First-principles data

* Ta5TiC6 (No. 47): PBE N(E) within ~0.4 eV of EF 0.312 states/eV per atom